DFT results

Compound & Space group & Method & net magnetic moment μ [μ_B/atom] \\
\hline
InSn2Te3 & #164 & GGA-PBEsol & 0.00 \\